Relaxed structures from a DFT study of Cu on Ga's site at the Ga core of the 30° Shockley partial in GaSb (F-43m)

They can include metastable forms and reference structures, such as a clean host or a free molecule. Learned potentials proposed many of the starting structures, and made any amorphous part.

The defect in the dipole's cell (CuGa287Sb288, charge -1, net moment 1 μB), relaxed in r2SCAN:
576
Lattice="23.1983 -21.2788 1.0439 21.9976 21.2788 -0.9209 0 0 17.3492" pbc="T T T"
Sb 13.516 10.188 -0.391
Ga 16.042 11.069 -0.253
Ga 31.08 11.059 -0.309
Sb 18.607 6.642 -0.198
Sb 26.134 6.622 -0.161
Ga 21.118 7.517 -0.162
Ga 28.632 7.499 -0.216
Sb 21.086 10.172 -0.18
Sb 28.596 10.151 -0.224
Ga 23.594 11.05 -0.172
Sb 16.064 13.734 -0.23
Ga 18.583 14.627 -0.159
Ga 26.092 14.588 -0.166
Sb 23.713 3.085 -0.075
Ga 18.674 3.988 -0.125
Ga 26.209 3.968 -0.1
Sb 23.591 13.706 -0.138
Sb 26.118 17.244 -0.089
Sb 18.64 17.289 -0.086
Ga 21.166 18.165 -0.039
Sb 14.02 -0.481 0.15
Ga 23.832 0.432 0.055
Ga 16.462 0.452 0.059
Ga 14.037 -3.144 0.305
Ga 29.066 -3.098 0.265
Sb 31.689 -7.502 0.432
Sb 34.229 -3.873 0.428
Ga 11.611 -6.831 0.503
Ga 34.206 -6.554 0.529
Sb 11.628 -4.216 0.509
Sb 9.08 -7.587 0.641
Ga 6.606 -3.132 0.771
Ga 36.76 -2.949 0.913
Sb 6.65 -0.453 0.933
Ga 4.212 0.48 1.041
Sb 44.564 -0.447 1.161
Ga 42.068 0.449 1.17
Sb 36.904 -0.298 1.286
Sb 4.565 3.122 1.302
Ga 7.12 3.99 1.373
Sb 7.179 6.652 1.477
Ga 37.349 4.051 1.595
Sb 37.357 6.691 1.671
Ga 9.715 7.505 1.69
Ga 12.256 11.109 1.75
Sb 12.361 3.047 1.83
Sb 34.863 3.193 1.847
Ga 32.372 7.553 1.803
Sb 32.345 10.194 1.83
Ga 14.868 3.981 1.949
Sb 14.812 6.641 1.861
Sb 29.895 6.628 1.943
Sb 17.31 10.185 1.929
Sb 10.368 -0.675 2.005
Ga 29.959 3.971 2.014
Sb 22.377 6.627 2.015
Ga 17.331 7.525 1.955
Ga 24.881 7.504 2.008
Sb 24.844 10.158 1.993
Ga 27.345 11.035 1.952
Ga 19.825 11.067 1.982
Sb 19.833 13.728 2.013
Sb 27.332 13.687 1.983
Ga 22.346 14.604 2.04
Sb 19.945 3.094 2.068
Sb 27.47 3.086 2.072
Ga 22.448 3.973 2.08
Sb 22.395 17.261 2.122
Ga 24.903 18.153 2.106
Sb 25.134 -0.454 2.215
Sb 32.517 -0.435 2.153
Ga 20.099 0.445 2.244
Ga 27.628 0.431 2.174
Ga 22.756 -17.269 2.345
Sb 17.611 -0.448 2.289
Ga 12.736 0.439 2.262
Sb 20.257 -18.166 2.371
Sb 22.833 -14.612 2.43
Ga 25.341 -13.726 2.441
Ga 22.829 -6.64 2.441
Sb 22.769 -3.985 2.372
Ga 17.754 -3.102 2.396
Ga 25.272 -3.106 2.376
Ga 17.848 -13.708 2.497
Sb 17.854 -11.057 2.525
Sb 25.367 -11.067 2.473
Ga 20.35 -10.175 2.475
Ga 27.881 -10.187 2.519
Sb 20.328 -7.522 2.458
Sb 27.874 -7.528 2.493
Ga 15.314 -6.663 2.538
Sb 15.273 -4.008 2.483
Sb 30.35 -3.981 2.478
Ga 32.859 -3.053 2.522
Ga 30.39 -6.639 2.574
Ga 10.337 -3.265 2.615
Sb 32.942 -11.094 2.683
Ga 12.853 -10.228 2.665
Sb 12.836 -7.584 2.696
Sb 35.476 -7.491 2.733
Ga 34.837 0.655 2.675
Ga 7.827 -6.717 2.827
Sb 7.841 -4.073 2.885
Ga 38.007 -6.625 2.968
Sb 38.056 -3.962 3.042
Ga 8.111 0.452 2.992
Ga 40.604 -3.102 3.146
Sb 3.038 -0.457 3.209
Ga 0.558 0.456 3.265
Sb 40.855 -0.447 3.355
Ga 38.365 0.393 3.437
Sb 8.432 3.069 3.527
Sb 38.533 3.085 3.738
Ga 10.998 3.887 3.922
Sb 10.995 6.578 3.892
Ga 36.117 7.556 3.856
Sb 13.517 10.186 3.947
Ga 33.646 4.159 3.989
Sb 33.597 6.769 3.988
Ga 13.515 7.508 4.003
Ga 31.099 11.048 4.024
Sb 18.6 6.634 4.14
Ga 28.643 7.512 4.116
Sb 28.602 10.164 4.111
Ga 16.039 11.074 4.084
Sb 16.055 13.741 4.11
Sb 16.153 3.093 4.161
Sb 31.221 3.087 4.168
Ga 18.669 3.978 4.216
Ga 26.211 3.967 4.235
Sb 26.146 6.623 4.174
Ga 21.112 7.515 4.174
Sb 21.086 10.173 4.153
Ga 23.595 11.052 4.164
Sb 23.601 13.711 4.195
Ga 18.579 14.611 4.188
Ga 26.107 14.595 4.168
Sb 26.155 17.255 4.242
Ga 31.277 0.405 4.329
Sb 23.717 3.088 4.26
Sb 18.631 17.269 4.277
Ga 21.152 18.158 4.307
Sb 28.805 -0.457 4.402
Sb 21.396 -0.448 4.399
Ga 16.295 0.448 4.428
Ga 23.883 0.437 4.377
Sb 23.995 -18.161 4.506
Ga 26.516 -17.263 4.523
Ga 21.509 -3.101 4.531
Sb 13.793 -0.476 4.544
Ga 19.016 -17.28 4.562
Sb 19.082 -14.619 4.645
Sb 26.594 -14.605 4.613
Ga 21.579 -13.727 4.606
Sb 21.598 -11.068 4.64
Ga 24.102 -10.184 4.638
Sb 24.086 -7.528 4.619
Ga 26.596 -6.651 4.646
Ga 19.075 -6.643 4.628
Sb 19.018 -3.99 4.563
Sb 26.541 -3.996 4.569
Ga 14.01 -3.126 4.646
Ga 29.049 -3.102 4.61
Ga 29.117 -13.724 4.679
Sb 29.156 -11.06 4.702
Ga 16.606 -10.182 4.705
Sb 16.583 -7.532 4.693
Sb 14.121 -11.089 4.803
Ga 31.681 -10.175 4.824
Sb 31.697 -7.499 4.767
Ga 11.549 -6.657 4.85
Sb 34.246 -3.873 4.762
Ga 34.218 -6.557 4.864
Sb 11.524 -3.985 4.862
Sb 9.074 -7.581 4.979
Ga 6.667 -3.145 5.101
Ga 36.821 -3.067 5.229
Sb 6.912 -0.478 5.206
Ga 34.891 0.695 5.182
Ga 4.41 0.452 5.328
Sb 44.494 -0.453 5.535
Ga 42.008 0.45 5.598
Sb 4.593 3.11 5.628
Sb 37.188 -0.454 5.674
Ga 7.135 3.981 5.691
Sb 7.19 6.645 5.802
Ga 37.352 4.052 5.927
Sb 37.366 6.691 6.003
Ga 9.722 7.502 6.021
Sb 34.88 3.193 6.09
Ga 12.255 11.106 6.087
Sb 12.322 3.027 6.187
Sb 14.799 6.623 6.203
Ga 32.362 7.566 6.191
Sb 32.343 10.204 6.191
Ga 14.848 3.956 6.293
Ga 29.949 3.978 6.314
Sb 22.379 6.629 6.349
Sb 29.886 6.634 6.283
Ga 17.321 7.513 6.291
Ga 24.883 7.503 6.34
Sb 17.308 10.174 6.261
Sb 24.843 10.157 6.329
Ga 27.343 11.03 6.291
Ga 19.826 11.054 6.319
Sb 19.841 13.712 6.349
Sb 27.326 13.681 6.327
Sb 32.746 -0.38 6.432
Sb 19.951 3.095 6.404
Sb 27.463 3.086 6.413
Ga 22.452 3.974 6.417
Ga 22.353 14.599 6.371
Ga 24.915 18.157 6.429
Ga 20.126 0.446 6.541
Sb 22.407 17.256 6.45
Sb 17.645 -0.452 6.56
Sb 25.096 -0.457 6.584
Ga 27.576 0.432 6.562
Sb 20.243 -18.166 6.722
Ga 22.75 -17.268 6.688
Sb 22.764 -3.988 6.715
Ga 17.756 -3.105 6.721
Ga 25.266 -3.109 6.717
Sb 22.824 -14.611 6.769
Ga 17.856 -13.711 6.829
Ga 25.333 -13.719 6.78
Sb 25.367 -11.061 6.81
Ga 20.351 -10.177 6.815
Sb 20.325 -7.523 6.802
Sb 27.885 -7.517 6.829
Ga 22.825 -6.643 6.783
Sb 15.276 -4.011 6.803
Sb 30.376 -3.958 6.808
Ga 12.569 0.422 6.763
Sb 17.855 -11.06 6.865
Ga 27.884 -10.178 6.858
Ga 15.32 -6.666 6.864
Ga 30.405 -6.623 6.907
Ga 32.893 -3.017 6.852
Sb 32.943 -11.097 7.019
Ga 12.853 -10.229 6.971
Sb 12.839 -7.587 6.963
Sb 35.471 -7.495 7.077
Ga 10.307 -3.263 7.14
Ga 7.821 -6.729 7.172
Ga 38.003 -6.641 7.325
Sb 7.817 -4.088 7.258
Sb 38.042 -3.98 7.424
Ga 40.586 -3.109 7.505
Sb 3.1 -0.451 7.47
Ga 0.621 0.456 7.548
Ga 7.938 0.478 7.495
Sb 10.291 -0.669 7.75
Sb 40.766 -0.447 7.777
Ga 38.276 0.475 7.936
Sb 8.393 3.09 7.884
Sb 38.512 3.135 8.099
Sb 10.984 6.583 8.234
Ga 36.117 7.554 8.195
Ga 10.976 3.898 8.271
Ga 33.655 3.998 8.314
Sb 33.631 6.658 8.316
Ga 13.509 7.507 8.341
Sb 13.516 10.184 8.284
Ga 16.044 11.058 8.42
Ga 31.08 11.059 8.368
Sb 16.069 13.719 8.447
Sb 16.171 3.091 8.497
Sb 31.185 3.115 8.496
Ga 18.674 3.989 8.55
Sb 18.606 6.643 8.476
Sb 26.134 6.622 8.515
Ga 21.118 7.517 8.511
Ga 28.632 7.499 8.46
Sb 21.086 10.172 8.494
Sb 28.595 10.152 8.451
Ga 23.594 11.049 8.502
Sb 23.591 13.705 8.536
Ga 18.592 14.601 8.521
Ga 26.092 14.588 8.508
Ga 31.414 0.471 8.578
Sb 23.713 3.086 8.601
Ga 26.21 3.969 8.576
Sb 26.118 17.244 8.585
Sb 18.655 17.258 8.607
Ga 21.177 18.155 8.639
Sb 28.917 -0.448 8.701
Ga 23.831 0.433 8.733
Ga 16.462 0.453 8.734
Sb 24.007 -18.162 8.836
Ga 26.527 -17.265 8.848
Sb 14.019 -0.481 8.825
Sb 21.34 -0.449 8.751
Ga 19.018 -17.276 8.918
Sb 26.598 -14.608 8.94
Ga 21.578 -13.727 8.949
Sb 19.002 -3.988 8.903
Sb 26.553 -3.986 8.903
Ga 21.495 -3.101 8.869
Ga 29.065 -3.098 8.94
Sb 19.078 -14.616 8.988
Ga 29.123 -13.736 9.009
Sb 21.601 -11.069 8.978
Sb 29.156 -11.068 9.037
Ga 16.595 -10.19 9.044
Ga 24.106 -10.182 8.977
Sb 16.566 -7.536 9.034
Sb 24.094 -7.525 8.956
Ga 19.06 -6.643 8.968
Ga 26.605 -6.643 8.981
Ga 14.036 -3.144 8.98
Sb 14.099 -11.073 9.141
Sb 31.691 -7.502 9.107
Sb 34.226 -3.877 9.109
Ga 31.679 -10.179 9.16
Ga 11.611 -6.832 9.181
Ga 34.21 -6.561 9.208
Sb 11.628 -4.217 9.185
Sb 9.08 -7.587 9.318
Ga 6.606 -3.133 9.445
Ga 36.779 -3.042 9.596
Sb 6.649 -0.454 9.603
Ga 4.212 0.48 9.712
Sb 44.597 -0.457 9.844
Ga 42.117 0.442 9.907
Sb 4.565 3.121 9.977
Ga 7.119 3.988 10.046
Sb 36.959 -0.406 10.087
Sb 7.179 6.65 10.152
Ga 37.332 4.035 10.325
Sb 37.36 6.678 10.347
Ga 9.715 7.502 10.364
Ga 12.255 11.102 10.425
Sb 12.361 3.047 10.505
Sb 34.844 3.202 10.516
Sb 14.812 6.64 10.536
Ga 32.372 7.553 10.487
Sb 32.346 10.194 10.509
Ga 14.867 3.98 10.623
Sb 29.894 6.63 10.62
Ga 17.33 7.524 10.63
Sb 17.31 10.182 10.607
Ga 27.343 11.035 10.627
Sb 10.367 -0.675 10.677
Sb 19.944 3.095 10.743
Sb 27.472 3.086 10.749
Ga 29.961 3.973 10.693
Sb 22.376 6.628 10.691
Ga 24.88 7.505 10.683
Sb 24.843 10.159 10.668
Ga 19.827 11.06 10.66
Sb 19.837 13.717 10.696
Sb 27.331 13.687 10.658
Ga 22.349 14.599 10.716
Sb 32.538 -0.437 10.828
Ga 22.448 3.974 10.756
Sb 22.398 17.255 10.803
Ga 24.904 18.152 10.782
Sb 25.136 -0.453 10.892
Ga 12.734 0.439 10.937
Ga 20.097 0.446 10.919
Ga 27.631 0.432 10.855
Ga 22.762 -17.27 11.023
Sb 22.769 -3.986 11.046
Sb 17.61 -0.448 10.964
Sb 20.261 -18.171 11.061
Sb 22.83 -14.614 11.106
Ga 25.34 -13.728 11.115
Sb 25.366 -11.069 11.147
Ga 20.349 -10.179 11.15
Sb 20.328 -7.525 11.132
Ga 22.828 -6.641 11.115
Ga 17.753 -3.102 11.071
Ga 25.272 -3.106 11.05
Ga 17.851 -13.718 11.177
Sb 17.853 -11.065 11.2
Ga 27.881 -10.188 11.193
Sb 27.875 -7.528 11.167
Ga 15.314 -6.663 11.213
Ga 30.391 -6.64 11.249
Sb 15.272 -4.008 11.158
Sb 30.351 -3.98 11.151
Ga 32.863 -3.059 11.211
Ga 12.855 -10.232 11.346
Ga 10.336 -3.264 11.29
Sb 32.941 -11.097 11.358
Sb 12.837 -7.587 11.373
Sb 35.476 -7.499 11.412
Ga 34.845 0.685 11.362
Ga 7.826 -6.717 11.503
Ga 38.012 -6.651 11.649
Sb 7.841 -4.073 11.56
Sb 38.065 -3.997 11.739
Ga 8.109 0.452 11.665
Ga 40.614 -3.121 11.831
Sb 3.053 -0.459 11.886
Ga 0.579 0.454 11.951
Sb 40.901 -0.469 12.066
Ga 38.414 0.344 12.224
Sb 8.432 3.069 12.202
Sb 38.541 3.052 12.439
Ga 36.127 7.536 12.544
Ga 10.998 3.887 12.596
Sb 10.995 6.577 12.567
Sb 13.516 10.185 12.624
Ga 33.654 4.149 12.687
Sb 33.602 6.761 12.668
Ga 13.515 7.507 12.678
Ga 31.098 11.048 12.702
Sb 16.152 3.094 12.836
Sb 31.224 3.088 12.848
Sb 18.599 6.635 12.816
Sb 26.145 6.624 12.849
Ga 28.642 7.513 12.793
Sb 21.086 10.171 12.832
Sb 28.601 10.164 12.786
Ga 16.038 11.072 12.763
Ga 23.595 11.052 12.84
Sb 16.054 13.737 12.797
Ga 26.106 14.594 12.844
Sb 23.718 3.089 12.934
Ga 18.668 3.979 12.891
Ga 26.212 3.968 12.911
Ga 21.112 7.514 12.851
Sb 23.602 13.71 12.873
Ga 18.578 14.609 12.867
Sb 26.155 17.254 12.919
Ga 31.299 0.407 13.008
Sb 18.627 17.264 12.969
Ga 21.147 18.154 12.984
Sb 28.822 -0.455 13.077
Sb 21.394 -0.448 13.073
Ga 16.293 0.448 13.103
Ga 23.882 0.437 13.052
Sb 23.995 -18.161 13.186
Ga 26.515 -17.263 13.198
Sb 19.017 -3.991 13.237
Sb 26.543 -3.995 13.242
Ga 21.509 -3.101 13.205
Sb 13.791 -0.475 13.219
Ga 19.018 -17.293 13.259
Sb 19.081 -14.628 13.327
Sb 26.593 -14.606 13.288
Ga 21.577 -13.731 13.285
Sb 21.597 -11.071 13.315
Ga 24.102 -10.185 13.313
Sb 24.086 -7.528 13.294
Ga 26.597 -6.65 13.32
Ga 19.075 -6.645 13.302
Ga 14.009 -3.126 13.321
Ga 29.051 -3.102 13.285
Ga 29.116 -13.726 13.353
Sb 29.154 -11.062 13.376
Ga 16.606 -10.186 13.379
Sb 16.582 -7.535 13.366
Sb 31.694 -7.505 13.442
Sb 34.243 -3.885 13.438
Sb 14.125 -11.102 13.48
Ga 31.678 -10.179 13.499
Ga 11.548 -6.655 13.524
Ga 34.213 -6.564 13.54
Sb 11.523 -3.983 13.536
Sb 9.073 -7.58 13.654
Ga 6.666 -3.144 13.777
Ga 36.804 -3.033 13.884
Sb 6.916 -0.477 13.883
Ga 34.964 0.66 13.888
Ga 4.415 0.452 14.007
Sb 44.518 -0.458 14.215
Ga 42.037 0.432 14.322
Sb 4.593 3.11 14.304
Ga 7.135 3.981 14.366
Sb 37.256 -0.485 14.458
Sb 7.19 6.646 14.477
Ga 37.394 4.006 14.665
Sb 37.378 6.66 14.688
Ga 9.722 7.504 14.695
Sb 34.904 3.169 14.774
Ga 12.254 11.11 14.762
Sb 12.322 3.028 14.862
Sb 14.799 6.624 14.879
Ga 32.366 7.561 14.869
Sb 17.307 10.176 14.94
Sb 32.344 10.2 14.865
Ga 14.847 3.957 14.969
Ga 29.951 3.978 14.993
Sb 22.379 6.628 15.025
Sb 29.888 6.634 14.958
Ga 17.321 7.514 14.968
Ga 24.882 7.503 15.016
Sb 24.843 10.157 15.004
Ga 27.343 11.031 14.967
Ga 19.825 11.056 14.998
Sb 19.839 13.715 15.029
Sb 27.326 13.681 15.002
Ga 22.351 14.601 15.049
Sb 32.771 -0.384 15.106
Sb 19.95 3.095 15.078
Sb 27.465 3.086 15.088
Ga 22.452 3.974 15.092
Sb 22.405 17.258 15.128
Ga 24.913 18.157 15.106
Sb 17.644 -0.453 15.234
Ga 20.124 0.445 15.215
Ga 27.581 0.431 15.232
Sb 25.1 -0.457 15.255
Sb 20.243 -18.17 15.419
Ga 22.741 -17.266 15.365
Sb 22.827 -14.609 15.447
Sb 22.765 -3.988 15.389
Ga 17.756 -3.106 15.395
Ga 25.267 -3.109 15.391
Ga 12.568 0.423 15.438
Ga 17.855 -13.71 15.51
Ga 25.334 -13.718 15.455
Sb 17.855 -11.059 15.538
Sb 25.368 -11.06 15.485
Ga 20.351 -10.177 15.49
Ga 27.884 -10.178 15.533
Sb 20.325 -7.523 15.476
Sb 27.884 -7.517 15.504
Ga 15.32 -6.667 15.537
Ga 22.826 -6.642 15.457
Sb 15.276 -4.012 15.477
Sb 30.375 -3.959 15.482
Ga 32.893 -3.022 15.528
Ga 12.854 -10.231 15.642
Sb 12.84 -7.588 15.635
Ga 30.404 -6.623 15.581
Sb 32.943 -11.096 15.694
Sb 35.472 -7.492 15.752
Ga 7.82 -6.728 15.847
Ga 10.306 -3.26 15.815
Sb 7.817 -4.087 15.934
Ga 37.996 -6.612 16.002
Sb 38.028 -3.952 16.1
Ga 40.564 -3.041 16.166
Sb 3.105 -0.451 16.15
Ga 0.626 0.455 16.231
Ga 7.938 0.479 16.172
Sb 10.291 -0.668 16.427
Sb 40.638 -0.373 16.408
Cu 38.254 0.488 16.611
Sb 8.393 3.092 16.559
Sb 38.542 3.013 16.816
Ga 10.976 3.899 16.946
Sb 10.985 6.586 16.908
Ga 36.12 7.553 16.864
Ga 33.669 3.98 16.994
Sb 33.637 6.645 16.989
Ga 13.509 7.511 17.016
Ga 31.417 0.469 17.243
Sb 16.171 3.091 17.172
Sb 31.19 3.114 17.17
Sb 21.341 -0.449 17.423
Sb 28.919 -0.448 17.37
Sb 24.007 -18.16 17.51
Ga 26.525 -17.265 17.523
Ga 21.496 -3.102 17.543
Ga 18.97 -17.256 17.596
Sb 26.599 -14.608 17.615
Ga 21.581 -13.719 17.624
Sb 24.096 -7.521 17.631
Ga 19.06 -6.643 17.642
Sb 19.002 -3.987 17.577
Sb 26.554 -3.985 17.577
Sb 19.086 -14.602 17.666
Ga 29.123 -13.735 17.684
Sb 21.605 -11.062 17.654
Sb 29.155 -11.068 17.711
Ga 16.594 -10.189 17.717
Ga 24.109 -10.178 17.652
Sb 16.566 -7.535 17.707
Ga 26.606 -6.641 17.656
Sb 14.098 -11.073 17.812
Ga 31.678 -10.178 17.834
